DFT results

With transition-state theory on RPBE//r2SCAN+rVV10, we obtain for the etch step (*NH)SiF2(CH3) + HF(g) + H2O(g) → *NH2 + H2O(g) + SiF3(CH3)(g) (HF breaking the last Si-N back bond, with H2O as the proton's relay) on low-cristobalite SiO2(101) carrying 4.9 single silanol (≡Si–OH) sites per nm² (cell area 1.63 nm²) (remark: r2SCAN+rVV10 missed its lab check on barriers) a common logarithm of the rate coefficient in s⁻¹ for crossing the barrier from the adsorbed state at 25 °C of -3.6, a common logarithm of the rate coefficient in s⁻¹ for crossing the barrier from the adsorbed state at 250 °C of 2.9 and a common logarithm of the rate coefficient in s⁻¹ for crossing the barrier from the adsorbed state at 600 °C of 6.3.
Calculations on the reaction Br* + H* → HBr(g) (recombinative desorption) at neighbouring atoms of two dimers in one row (Ge-Br and Sn-H) on Ge(001)-(2×1):H surface, apart from the reacting sites (2.56 nm² supercell) with transition-state theory on HSE06-D3(BJ)//r2SCAN+rVV10 (remark: r2SCAN+rVV10 missed its lab check on barriers; the products lie above the transition state; the saddle may be that of another motion) yield a log10[k(300 °C)/s⁻¹] of -1.4, a log10[k(400 °C)/s⁻¹] of 0.9 and a log10[k(500 °C)/s⁻¹] of 2.7.
Calculations on the etch step *RhF3 + *F → RhF4(g) (the Rh is an adatom, and takes F from the terrace) on F-covered Rh(111) (1.0 F atoms per nm² on the terrace) (0.99 nm² supercell) with transition-state theory on r2SCAN+rVV10 (remark: not checked against measurements; a higher saddle may lie on the way; r2SCAN+rVV10's magnetism here may be an artefact; the initial surface has a lower form; the products lie above the transition state) yield a lg(k/s⁻¹) for passage over the barrier at 25 °C of 8.3, a lg(k/s⁻¹) for passage over the barrier at 250 °C of 10.4 and a lg(k/s⁻¹) for passage over the barrier at 600 °C of 11.5.
With transition-state theory on RPBE//r2SCAN+rVV10, we obtain for the etch step Cl2(g) → Cl (on 1 O and 1 Zn) + Cl (on 2 Zn), with the surface's Zn-O formed, and Zn-O parted (Cl2 breaking its Cl-Cl bond) on pristine (10-10) facet of hexagonal wurtzite ZnO (cell area 1.34 nm²) (remark: not checked against measurements; a lower path may exist) a common logarithm of the rate coefficient in s⁻¹ for crossing the barrier from the adsorbed state at 25 °C of 9.3, a common logarithm of the rate coefficient in s⁻¹ for crossing the barrier from the adsorbed state at 250 °C of 10.9 and a common logarithm of the rate coefficient in s⁻¹ for crossing the barrier from the adsorbed state at 600 °C of 11.8.
Calculations on the ligand transfer O* + COF2 → O-COF* + F*, which hands F to a top Zr atom (originally bonded to 6 O) on pristine monoclinic ZrO2(-111) (1.33 nm² supercell) with transition-state theory on HSE06-D3(BJ)//r2SCAN+rVV10 (remark: not checked against measurements; a higher saddle may lie on the way; a lower path may exist; the ligand ends on another atom; the saddle covers only a later part of the step) yield a log10 of the unimolecular rate constant in s⁻¹ at 150 °C, adsorbed state to transition state of 9.2, a log10 of the unimolecular rate constant in s⁻¹ at 250 °C, adsorbed state to transition state of 9.7 and a log10 of the unimolecular rate constant in s⁻¹ at 350 °C, adsorbed state to transition state of 10.1.
Calculations on the reaction Bi (second layer) + Ge (top layer) → Bi (top layer) + Ge (second layer) (direct exchange between the top two layers; the two bonded atoms swap places directly, with no adatom or vacancy to help) on bare germanium (001) wafer surface, 2×1 reconstructed (2.56 nm² supercell) with transition-state theory on rev-vdW-DF2//r2SCAN+rVV10 (remark: not checked against measurements; its electronic state is in doubt; may be too high, as neighbouring dimers tilt alike at a saddle) yield a log10[k(300 °C)/s⁻¹] of 8.0, a log10[k(400 °C)/s⁻¹] of 8.7 and a log10[k(500 °C)/s⁻¹] of 9.3.
With transition-state theory on rev-vdW-DF2//r2SCAN+rVV10, we obtain for the reaction O-H* + Cu(hfac)(vtms) → O-Cu(vtms)* + Hhfac (first ligand exchange; vtms = vinyltrimethylsilane) on hydroxylated monoclinic HfO2(-111) surface with terminal and bridging OH densities of 2.3 and 2.3 nm⁻², respectively (1.31 nm² supercell) (remark: r2SCAN+rVV10 missed its lab check on barriers; a higher saddle may lie on the way; a lower path may exist; other bonds change too; the products lie above the transition state) a log10 of the rate coefficient in s⁻¹ for crossing the barrier out of the adsorbed state at 100 °C of -10.0, a log10 of the rate coefficient in s⁻¹ for crossing the barrier out of the adsorbed state at 200 °C of -5.0, a log10 of the rate coefficient in s⁻¹ for crossing the barrier out of the adsorbed state at 300 °C of -1.8 and a log10 of the rate coefficient in s⁻¹ for crossing the barrier out of the adsorbed state at 400 °C of 0.5.
Calculations on the reaction Ga (adatom) + Si (top layer) → Ga (top layer) + Si (adatom) (an adatom's exchange into the top layer) on clean Si(001)-2x1 with its in-plane lattice constant changed by −1.5% (2.29 nm² supercell) with transition-state theory on r2SCAN+rVV10 (remark: not checked against measurements) yield a log10[k(400 °C)/s⁻¹] of 0.5, a log10[k(600 °C)/s⁻¹] of 3.4, a log10[k(800 °C)/s⁻¹] of 5.2 and a log10[k(1000 °C)/s⁻¹] of 6.4.
Calculations on the reaction In(CH3)2* → InCH3* + CH3* (decomposition of an adsorbed fragment; the group's CH3 moves to a surface In atom that is bonded to its site, and its In atom bonds to a surface In atom that is bonded to its site) at two bonded surface atoms (In-CH3 and P-In(CH3)2) on otherwise clean InP(110) (1.47 nm² cell) with transition-state theory on RPBE//r2SCAN+rVV10 (remark: r2SCAN+rVV10 missed its lab check on barriers; the surface rearranged as it relaxed) yield a decadic logarithm of the kinetic constant in 1/s from the starting configuration of the reaction path at 400 °C of 8.7, a decadic logarithm of the kinetic constant in 1/s from the starting configuration of the reaction path at 550 °C of 9.5 and a decadic logarithm of the kinetic constant in 1/s from the starting configuration of the reaction path at 700 °C of 10.0.
Calculations on the etch step (*Ge)SiF3 + HF(g) + H2O(g) → *GeH + H2O(g) + SiF4(g) (HF breaking the last Si-Ge back bond, with H2O as the proton's relay; once the site has reacted with 2 HF) on Si0.5Ge0.5(100)-(2×1) with one H per dimer atom (initial bond lengths at one Si site: Si–F 1.58, 1.59, 1.59 Å, Si–Ge 2.37 Å, cell area 1.22 nm²) with transition-state theory on rev-vdW-DF2//r2SCAN+rVV10 (remark: r2SCAN+rVV10 missed its lab check on barriers; a lower path may exist; one random arrangement of the alloy) yield a log10 of the unimolecular rate constant in s⁻¹ at 25 °C, adsorbed state to transition state of -6.9, a log10 of the unimolecular rate constant in s⁻¹ at 250 °C, adsorbed state to transition state of 0.6 and a log10 of the unimolecular rate constant in s⁻¹ at 600 °C, adsorbed state to transition state of 4.5.
Calculations on the reaction O-H* + ZnEt2 → O-ZnEt* + C2H6 (first ligand exchange) on rutile SnO2(110), hydroxylated with 4.7 terminal OH/nm² and 4.7 bridging OH/nm² (1.29 nm² supercell) with transition-state theory on rev-vdW-DF2//r2SCAN+rVV10 (remark: r2SCAN+rVV10 missed its lab check on barriers; charge probably enters the slab's conduction band, so it's sensitive to the k-mesh and method; sensitive to the slab's thickness; the path was followed in a higher electronic state; the surface has already gained unpaired spins) yield a log10 of the rate coefficient in s⁻¹ for crossing the barrier out of the adsorbed state at 100 °C of 1.2, a log10 of the rate coefficient in s⁻¹ for crossing the barrier out of the adsorbed state at 200 °C of 3.6, a log10 of the rate coefficient in s⁻¹ for crossing the barrier out of the adsorbed state at 300 °C of 5.2 and a log10 of the rate coefficient in s⁻¹ for crossing the barrier out of the adsorbed state at 400 °C of 6.2.
With transition-state theory on rev-vdW-DF2//r2SCAN+rVV10, we obtain for the reaction AsH2* + H* → AsH* + H2(g) (elimination from an adsorbed fragment; the group's H leaves with the other site's H) at two bonded surface atoms (Ge-AsH2 and Ge-H) on Ge(110) surface with its remaining dangling bonds terminated by H (1.36 nm² supercell) (remark: not checked against measurements) a log10[k(300 °C)/s⁻¹] of 1.5, a log10[k(400 °C)/s⁻¹] of 3.4 and a log10[k(500 °C)/s⁻¹] of 4.8.
Calculations on the etch step *PH2 + *PH → *P + PH3(g) (PH3 forming from PH2 and a neighbouring PH; once the site has reacted with 3 HF) on bare GaP(110) (1.25 nm² cell) with transition-state theory on RPBE//r2SCAN+rVV10 (remark: not checked against measurements; the initial surface may have a lower form; the products lie above the transition state) yield a barrier-crossing rate constant at 25 °C, expressed as log10(k/s⁻¹) of 3.6, a barrier-crossing rate constant at 250 °C, expressed as log10(k/s⁻¹) of 7.7 and a barrier-crossing rate constant at 600 °C, expressed as log10(k/s⁻¹) of 9.9.
Calculations on the reaction N-SiF3* + NH3 → N-SiF2(NH2)* + HF (co-reactant's ligand exchange; following N-H* + SiF4 → N-SiF3* + HF; the grafted Si is bonded to one NH of the surface) on β-Si3N4(0001) with 6.0 NH2 and 6.0 NH per nm² (1.50 nm² cell) with transition-state theory on HSE06-D3(BJ)//r2SCAN+rVV10 (remark: r2SCAN+rVV10 missed its lab check on barriers; the products lie above the transition state) yield a common logarithm of the rate coefficient in s⁻¹ for reaction from the adsorbed state at T = 300 °C of 6.5 and a common logarithm of the rate coefficient in s⁻¹ for reaction from the adsorbed state at T = 400 °C of 7.5.
Calculations on the reaction AlCl3(g) → AlCl2* + Cl* (dissociative adsorption; AlCl2 goes to the N atom and Cl to the Al atom) at two top atoms that face each other across a trough (bare Al and bare N) on AlN(10-10) (clean surface) (cell area 1.23 nm²) with transition-state theory on rev-vdW-DF2//r2SCAN+rVV10 (remark: r2SCAN+rVV10 missed its lab check on barriers) yield a common logarithm of the rate coefficient in s⁻¹ for reaction from the adsorbed state at T = 1100 °C of 12.1, a common logarithm of the rate coefficient in s⁻¹ for reaction from the adsorbed state at T = 1350 °C of 12.2 and a common logarithm of the rate coefficient in s⁻¹ for reaction from the adsorbed state at T = 1600 °C of 12.2.
Calculations on the reaction NH3(g) → NH2* + H* (dissociative adsorption; NH2 goes to the Sc atom and H to the N atom) at two bonded surface atoms (bare Sc and bare N) on clean (10-10) face of GaN (1.32 nm² supercell) with transition-state theory on RPBE//r2SCAN+rVV10 (remark: r2SCAN+rVV10 missed its lab check on barriers) yield a log10 of the rate coefficient in s⁻¹ for crossing the barrier out of the adsorbed state at 700 °C of 9.9, a log10 of the rate coefficient in s⁻¹ for crossing the barrier out of the adsorbed state at 900 °C of 10.5 and a log10 of the rate coefficient in s⁻¹ for crossing the barrier out of the adsorbed state at 1100 °C of 10.9.